First-principles data

Within HSE06 on r2SCAN geometries, an O atom (bonded to 3 In and 1 Zn; 2.89 Å from the defect) at interstitial H (charge +1; as a hydroxyl; nearest metals Ga at 2.4 Å, In at 2.6 Å, Zn at 2.6 Å, Ga at 2.8 Å and In at 3.1 Å) in amorphous In-Ga-Zn-O (In:Ga:Zn = 3:2:1) (remark: such values missed their lab check; a learned potential made the glass) is found to have a quadrupole coupling C_Q of ¹⁷O of 1.54 MHz.
Within DFT (r2SCAN), an O atom (bonded to 1 In and 2 Ga at 1.86 to 2.11 Å) in a-InGaZnO4 model prepared by cooling at 3 K/ps (pristine structure from quench run 7) (remark: such values missed their lab check; a learned potential made the glass) is found to have a quadrupole coupling C_Q of ¹⁷O of 5.81 MHz and a field-gradient asymmetry η of 0.39.
Within LAK on r2SCAN geometries, an O atom (bonded to 2 Ga and 1 Zn; 3.81 Å from the defect) at interstitial H (charge -1; as a hydroxyl; nearest metals Ga at 2.2 Å, Zn at 2.2 Å, Ga at 2.5 Å, Zn at 2.6 Å and In at 3.1 Å) in amorphous In-Ga-Zn oxide (In:Ga:Zn = 4:2:3) (remark: such values missed their lab check; a learned potential made the glass; metals trap two of the electrons, and in HSE06 such forms are almost never as stable as charge +1; includes a lasting rearrangement of the glass) is found to have a quadrupole coupling C_Q of ¹⁷O of 4.28 MHz.
An O atom (bonded to 1 In, 1 Ga and 1 Zn; 2.95 Å from the defect) (the lower in coupling of 2 such) at an O vacancy holding one H (charge +1; as H on metal; the missing O was bonded to 2 In, 1 Ga and 1 Zn; nearest metals Ga at 1.7 Å, In at 2.1 Å, In at 2.6 Å, Zn at 2.6 Å and Ga at 3.7 Å) in amorphous In-Ga-Zn-O (In:Ga:Zn = 1:3:2) was studied in HSE06 on r2SCAN geometries (remark: such values missed their lab check; a learned potential made the glass), where its quadrupole coupling C_Q of ¹⁷O equals 5.11 MHz.
Within LAK on r2SCAN geometries, an O atom (bonded to 1 In, 1 Ga and 1 Zn; 2.85 Å from the defect) at interstitial H (charge +1; as a hydroxyl; nearest metals Zn at 2.2 Å, Ga at 2.5 Å, In at 2.6 Å, In at 2.9 Å and In at 2.9 Å) in amorphous In-Ga-Zn-O (In:Ga:Zn = 3:1:2) (remark: such values missed their lab check; a learned potential made the glass) is found to have a quadrupole coupling C_Q of ¹⁷O of 4.45 MHz.